First-principles data

Compound & Symmetry & Case & Theory & Remark & Result \\
\hline
Nb4RuTa4 & I4/mmm, #139 & - & DFT (r2SCAN) & - & resistivity temperature coefficient α at 300 K 0.36 % per K; ρ(77 K) 4.0 uOhm cm; 8 nm wire resistivity at 300 K along the best of three axes 22 uOhm cm; current-weighted MFP at 300 K 3.9 nm; Drude lifetime τ_D at T = 300 K 6.1 fs; Wiedemann–Franz estimate of κ_e at T = 300 K 29 W/m-K \\
MnNa6S4 & P63mc, #186 & - & r2SCAN and HSE06 & signs depend on the cell's orientation & piezoelectric stress constant (e15) 0.14 C m⁻²; piezoelectric stress constant (e31) 0.15 C m⁻²; piezoelectric stress constant (e33) -0.35 C m⁻² \\
BaMgSiO4 & P63 & electrons & HSE06 + SOC & - & absolute Seebeck coefficient S(T = 900 K) at doping level N = 1e+18 cm⁻³ -544 uV/K; absolute Seebeck coefficient S(T = 900 K) at doping level N = 1e+19 cm⁻³ -348 uV/K; absolute Seebeck coefficient S(T = 900 K) at doping level N = 1e+20 cm⁻³ -164 uV/K \\
beta-MgO4S & - & - & DFT (r2SCAN) & - & one-dimensional r.m.s. amplitude of vibration of magnesium atoms at 0 K 0.057 angstrom; one-dimensional r.m.s. amplitude of vibration of sulfur atoms at 0 K 0.040 angstrom; one-dimensional r.m.s. amplitude of vibration of oxygen atoms at 0 K 0.058 angstrom \\